Simulation summary

Experiment gives MnCo2Si (L2_1 Heusler, Fm-3m) at ambient pressure a saturation moment per atom of 1.25 μB. Within GGA-PBEsol, Heusler MnCo2Si (Fm-3m) (at 5 GPa) is found to have a total magnetic moment per atom of 1.25 μB/atom.
Within revTPSS, CrN2Zr (P4/mmm) is found to have a total magnetic moment per atom of 0.72 μB/atom.
As measured, Fe0.5Ni0.5 (alloy, Fm-3m) has a saturation moment per atom of 1.56 μB (single crystal, 300 K, disordered, volume magnetization). Within PW91, L10 FeNi (initial space group P4/mmm) is found to have a total magnetic moment per atom of 1.63 μB/atom.
Within GGA-PBEsol, CrN (P-6m2) (fixed WN cell) is found to have a total magnetic moment per atom of 0.16 μB/atom.